crystal	case	method	remark	result
amorphous In-Zn oxide (In:Zn = 2:1)	O atom (bonded to 4 In; 3.70 Å from the defect) at an O vacancy holding one H (charge -1; as H on metal; the missing O was bonded to 3 In; nearest metals In at 1.9 Å, In at 2.0 Å, In at 2.7 Å, Zn at 3.0 Å and Zn at 3.1 Å)	r2SCAN	such values missed their lab check; a learned potential made the glass; it may ionize in a larger cell; metals trap two of the electrons, and in HSE06 such forms are almost never as stable as charge +1	NQCC C_Q for ¹⁷O 2.41 MHz; EFG asymmetry parameter η 0.28
amorphous In-Ga oxide (In:Ga = 2:1)	O atom (bonded to 1 In and 2 Ga; 3.47 Å from the defect) at interstitial H (charge -1; as H on metal; nearest metals In at 1.8 Å, Ga at 2.5 Å, Ga at 2.8 Å, Ga at 2.9 Å and Ga at 3.0 Å)	r2SCAN	such values missed their lab check; a learned potential made the glass; usually not the lowest form at this charge; includes a lasting rearrangement of the glass	NQCC C_Q for ¹⁷O 5.88 MHz; EFG asymmetry parameter η 0.10
amorphous In-Ga-Zn oxide (In:Ga:Zn = 2:1:3)	O atom (bonded to 1 In, 1 Ga and 2 Zn; 3.19 Å from the defect) at an O vacancy holding one H (charge +1; as H on metal; the missing O was bonded to 2 In, 1 Ga and 1 Zn; nearest metals Ga at 1.7 Å, In at 2.2 Å, In at 2.5 Å, Zn at 2.5 Å and Ga at 3.2 Å)	HSE06 on r2SCAN geometries	such values missed their lab check; a learned potential made the glass	NQCC C_Q for ¹⁷O 1.91 MHz
amorphous In-Ga-Zn oxide (In:Ga:Zn = 1:2:1)	O atom (bonded to 1 In and 2 Ga; 3.12 Å from the defect) at an O vacancy holding one H (charge -1; as H on metal; the missing O was bonded to 1 In, 1 Ga and 1 Zn; nearest metals In at 1.6 Å, Zn at 1.9 Å, Ga at 2.1 Å, Ga at 3.1 Å and Ga at 3.3 Å)	LAK on r2SCAN geometries	such values missed their lab check; a learned potential made the glass; it may ionize in a larger cell; metals trap two of the electrons, and in HSE06 such forms are almost never as stable as charge +1; includes a lasting rearrangement of the glass	NQCC C_Q for ¹⁷O 4.85 MHz
amorphous oxide of In and Ga in the atomic ratio 1:5	O atom (bonded to 1 In and 2 Ga; 3.85 Å from the defect) at an O vacancy (charge +2; the missing O was bonded to 1 In and 2 Ga; nearest metals Ga at 2.1 Å, Ga at 2.4 Å, In at 2.5 Å, Ga at 3.6 Å and Ga at 3.6 Å)	r2SCAN	such values missed their lab check; a learned potential made the glass; includes a lasting rearrangement of the glass	NQCC C_Q for ¹⁷O 4.66 MHz; EFG asymmetry parameter η 0.42
amorphous oxide of Ga and Zn in the atomic ratio 2:1	O atom (bonded to 2 Ga and 1 Zn; 2.62 Å from the defect) at interstitial H (charge -1; as H on metal; nearest metals Zn at 1.7 Å, Ga at 1.7 Å, Ga at 3.2 Å, Ga at 3.3 Å and Ga at 3.4 Å)	r2SCAN	such values missed their lab check; a learned potential made the glass; usually not the lowest form at this charge; includes a lasting rearrangement of the glass	NQCC C_Q for ¹⁷O 5.59 MHz; EFG asymmetry parameter η 0.37
am-Ga2O3	O atom (bonded to 3 Ga at 1.84 to 1.94 Å), defect-free, quenched sample 8	r2SCAN	such values missed their lab check; a learned potential made the glass	NQCC C_Q for ¹⁷O 6.26 MHz; EFG asymmetry parameter η 0.38
amorphous oxide of In and Zn in the atomic ratio 1:2	O atom (neighbours Zn at 1.99 Å (which has 4 O), Zn at 2.01 Å (4 O), Zn at 2.01 Å (4 O), In at 2.08 Å (4 O); 2.63 Å from the defect) at an O vacancy (charge 0; the missing O was bonded to 2 In and 1 Zn; nearest metals In at 1.6 Å, Zn at 1.6 Å, In at 2.1 Å, Zn at 2.9 Å and Zn at 3.2 Å)	r2SCAN	such values missed their lab check; a learned potential made the glass	NQCC C_Q for ¹⁷O 2.26 MHz; EFG asymmetry parameter η 0.74
amorphous oxide of Ga and Zn in the atomic ratio 1:5	O atom (bonded to 1 Ga and 3 Zn at 1.85 to 2.11 Å), defect-free, quenched sample 3	HSE06 on r2SCAN geometries	such values missed their lab check; a learned potential made the glass	NQCC C_Q for ¹⁷O -3.04 MHz
non-crystalline In–Ga–Zn oxide with [In]:[Ga]:[Zn] = 3:2:1	O atom (neighbours Ga at 1.89 Å (which has 4 O), Ga at 1.90 Å (3 O), In at 2.14 Å (5 O), In at 2.45 Å (6 O); 2.51 Å from the defect) at an O vacancy holding one H (charge +1; as H on metal; the missing O was bonded to 2 In and 2 Ga; nearest metals Ga at 1.8 Å, Ga at 2.1 Å, In at 2.5 Å, In at 2.6 Å and In at 3.6 Å)	r2SCAN	such values missed their lab check; a learned potential made the glass	NQCC C_Q for ¹⁷O 4.04 MHz; EFG asymmetry parameter η 0.54
amorphous In-Ga-Zn oxide (In:Ga:Zn = 1:4:1)	O atom (bonded to 1 In, 1 Ga and 1 Zn; 3.86 Å from the defect) at an O vacancy holding one H (charge +1; as H on metal; the missing O was bonded to 1 In and 2 Ga; nearest metals Ga at 2.0 Å, In at 2.1 Å, Ga at 2.2 Å, Ga at 3.1 Å and In at 3.6 Å)	LAK on r2SCAN geometries	such values missed their lab check; a learned potential made the glass	NQCC C_Q for ¹⁷O 4.79 MHz
amorphous In-Ga-Zn oxide (In:Ga:Zn = 2:3:1)	O atom (bonded to 1 In, 1 Ga and 1 Zn at 1.86 to 2.06 Å), defect-free, quenched sample 5	r2SCAN	such values missed their lab check; a learned potential made the glass	NQCC C_Q for ¹⁷O 4.64 MHz; EFG asymmetry parameter η 0.47
amorphous In-Zn oxide (In:Zn = 1:1)	O atom (bonded to 3 In and 1 Zn; 3.76 Å from the defect) at an O vacancy with one H 3.4 Å away (charge -1; as H on metal; the missing O was bonded to 3 In and 1 Zn; the metals nearest to the vacant site are Zn at 1.6 Å, In at 1.9 Å, In at 1.9 Å, In at 2.8 Å and In at 3.4 Å)	LAK on r2SCAN geometries	such values missed their lab check; a learned potential made the glass; it may ionize in a larger cell; metals trap two of the electrons, and in HSE06 such forms are almost never as stable as charge +1	NQCC C_Q for ¹⁷O -1.61 MHz
amorphous oxide of In and Zn in the atomic ratio 1:3	O atom (bonded to 1 In and 3 Zn; 2.69 Å from the defect) at an O vacancy holding one H (charge -1; as H on metal; the missing O was bonded to 2 In and 2 Zn; nearest metals Zn at 2.1 Å, In at 2.2 Å, In at 2.3 Å, Zn at 2.8 Å and Zn at 3.0 Å)	LAK on r2SCAN geometries	such values missed their lab check; a learned potential made the glass; it may ionize in a larger cell; metals trap two of the electrons, and in HSE06 such forms are almost never as stable as charge +1	NQCC C_Q for ¹⁷O -1.48 MHz
amorphous oxide of In and Ga in the atomic ratio 1:2	O atom (bonded to 1 In and 2 Ga; 2.81 Å from the defect) at an O vacancy with one H 2.3 Å away (charge -1; as H on metal; the missing O was bonded to 1 In and 3 Ga; the metals nearest to the vacant site are Ga at 1.6 Å, Ga at 1.7 Å, Ga at 2.3 Å, In at 2.7 Å and Ga at 3.3 Å)	r2SCAN	such values missed their lab check; a learned potential made the glass; metals trap two of the electrons, and in HSE06 such forms are almost never as stable as charge +1	NQCC C_Q for ¹⁷O 5.67 MHz; EFG asymmetry parameter η 0.47
amorphous In-Ga oxide (In:Ga = 1:1)	O atom (bonded to 1 In and 2 Ga at 1.85 to 2.16 Å), defect-free, quenched sample 8	HSE06 on r2SCAN geometries	such values missed their lab check; a learned potential made the glass; the sign means little, as η is near 1	NQCC C_Q for ¹⁷O 4.84 MHz
amorphous oxide of In and Zn in the atomic ratio 1:5	O atom (bonded to 4 Zn; 3.33 Å from the defect) at an O vacancy (charge +2; the missing O was bonded to 1 In and 3 Zn; nearest metals Zn at 2.2 Å, In at 2.3 Å, Zn at 2.3 Å, Zn at 2.5 Å and Zn at 3.3 Å)	LAK on r2SCAN geometries	such values missed their lab check; a learned potential made the glass	NQCC C_Q for ¹⁷O 0.55 MHz
non-crystalline In–Ga–Zn oxide with [In]:[Ga]:[Zn] = 1:3:2	O atom (bonded to 1 In, 1 Ga and 2 Zn; 2.33 Å from the defect) at interstitial H (charge -1; as H on metal; nearest metals In at 1.9 Å, Ga at 1.9 Å, Zn at 2.0 Å, Ga at 3.1 Å and Ga at 3.3 Å)	HSE06 on r2SCAN geometries	such values missed their lab check; a learned potential made the glass; usually not the lowest form at this charge	NQCC C_Q for ¹⁷O -1.50 MHz
non-crystalline In–Ga–Zn oxide with [In]:[Ga]:[Zn] = 10:1:1	O atom (bonded to 4 In; 3.31 Å from the defect) at an O vacancy holding one H (charge +1; as H on metal; the missing O was bonded to 2 Ga and 1 Zn; nearest metals Ga at 1.8 Å, Zn at 1.9 Å, Ga at 2.8 Å, Ga at 3.2 Å and In at 3.5 Å)	LAK on r2SCAN geometries	such values missed their lab check; a learned potential made the glass	NQCC C_Q for ¹⁷O 1.77 MHz
non-crystalline In–Ga–Zn oxide with [In]:[Ga]:[Zn] = 5:1:6	O atom (bonded to 2 In and 2 Zn; 3.26 Å from the defect) at an O vacancy (charge 0; the missing O was bonded to 1 In and 2 Zn; nearest metals In at 1.3 Å, Zn at 1.7 Å, Zn at 2.7 Å, Zn at 2.8 Å and Zn at 3.2 Å)	LAK on r2SCAN geometries	such values missed their lab check; a learned potential made the glass; includes a lasting rearrangement of the glass	NQCC C_Q for ¹⁷O -3.20 MHz
amorphous Ga-Zn oxide (Ga:Zn = 5:1)	O atom (bonded to 2 Ga; 2.68 Å from the defect) at an O vacancy holding one H (charge +1; as H on metal; the missing O was bonded to 3 Ga; nearest metals Ga at 1.6 Å, Ga at 2.0 Å, Ga at 3.0 Å, Ga at 3.1 Å and Zn at 3.3 Å)	LAK on r2SCAN geometries	such values missed their lab check; a learned potential made the glass; includes a lasting rearrangement of the glass	NQCC C_Q for ¹⁷O -4.69 MHz
non-crystalline In–Ga–Zn oxide with [In]:[Ga]:[Zn] = 4:1:1	O atom (bonded to 4 In; 2.77 Å from the defect) at interstitial H (charge -1; as a hydroxyl; nearest metals In at 2.5 Å, In at 2.7 Å, In at 2.8 Å, In at 3.2 Å and In at 3.3 Å)	HSE06 on r2SCAN geometries	such values missed their lab check; a learned potential made the glass; metals trap two of the electrons, and in HSE06 such forms are almost never as stable as charge +1; includes a lasting rearrangement of the glass	NQCC C_Q for ¹⁷O 3.34 MHz
amorphous oxide of Ga and Zn in the atomic ratio 1:1	O atom (bonded to 1 Ga and 2 Zn at 1.86 to 1.92 Å), defect-free, quenched sample 5	r2SCAN	such values missed their lab check; a learned potential made the glass	NQCC C_Q for ¹⁷O 4.73 MHz; EFG asymmetry parameter η 0.69
a-InGaZnO4 (low density, 5.53 g/cc)	O atom (bonded to 1 Ga and 2 Zn; 3.21 Å from the defect) (the lower in coupling of 2 such) at two interstitial H from a split H2 (charge 0; as one H on metal and a hydroxyl; the metals nearest to either H are Zn at 1.7 Å, Zn at 1.7 Å, Zn at 2.3 Å, Ga at 2.4 Å and Ga at 2.6 Å)	LAK on r2SCAN geometries	such values missed their lab check; a learned potential made the glass	NQCC C_Q for ¹⁷O 3.23 MHz
amorphous oxide of In and Zn in the atomic ratio 5:1	O atom (bonded to 4 In; 3.11 Å from the defect) at interstitial H (charge +1; as a hydroxyl; nearest metals In at 2.6 Å, In at 2.7 Å, In at 2.8 Å, In at 2.9 Å and In at 3.1 Å)	LAK on r2SCAN geometries	such values missed their lab check; a learned potential made the glass	NQCC C_Q for ¹⁷O -1.10 MHz
amorphous oxide of In and Ga in the atomic ratio 3:1	O atom (bonded to 3 In and 1 Ga; 3.00 Å from the defect) at an O vacancy (charge +2; the missing O was bonded to 4 In; nearest metals In at 2.5 Å, In at 2.6 Å, In at 2.7 Å, In at 2.8 Å and Ga at 2.9 Å)	HSE06 on r2SCAN geometries	such values missed their lab check; a learned potential made the glass	NQCC C_Q for ¹⁷O 1.48 MHz
non-crystalline In–Ga–Zn oxide with [In]:[Ga]:[Zn] = 5:1:3	O atom (bonded to 4 In and 1 Zn; 3.39 Å from the defect) at interstitial H (charge -1; as a hydroxyl; nearest metals Zn at 2.3 Å, Zn at 2.4 Å, In at 2.5 Å, Zn at 2.7 Å and Ga at 2.8 Å)	LAK on r2SCAN geometries	such values missed their lab check; a learned potential made the glass; the structure isn't a minimum in HSE06; it may ionize in a larger cell; metals trap two of the electrons, and in HSE06 such forms are almost never as stable as charge +1; includes a lasting rearrangement of the glass	NQCC C_Q for ¹⁷O -1.28 MHz
non-crystalline In–Ga–Zn oxide with [In]:[Ga]:[Zn] = 2:1:1	O atom (bonded to 2 In, 1 Ga and 1 Zn; 2.78 Å from the defect) at an O vacancy (charge +2; the missing O was bonded to 1 In and 2 Ga; nearest metals Ga at 1.7 Å, Ga at 2.2 Å, In at 2.3 Å, Zn at 3.1 Å and In at 3.3 Å)	HSE06 on r2SCAN geometries	such values missed their lab check; a learned potential made the glass; includes a lasting rearrangement of the glass	NQCC C_Q for ¹⁷O 2.36 MHz
non-crystalline In–Ga–Zn oxide with [In]:[Ga]:[Zn] = 3:1:1	O atom (bonded to 3 In and 1 Zn at 2.16 to 2.27 Å), defect-free, quenched sample 7	r2SCAN	such values missed their lab check; a learned potential made the glass	NQCC C_Q for ¹⁷O 2.15 MHz; EFG asymmetry parameter η 0.64
amorphous In-Ga-Zn oxide (In:Ga:Zn = 2:1:2)	O atom (bonded to 1 In and 2 Ga; 2.79 Å from the defect) at interstitial H (charge -1; as H on metal; nearest metals Zn at 1.7 Å, Ga at 2.0 Å, Zn at 2.0 Å, Ga at 3.1 Å and Zn at 3.2 Å)	LAK on r2SCAN geometries	such values missed their lab check; a learned potential made the glass; usually not the lowest form at this charge	NQCC C_Q for ¹⁷O 4.60 MHz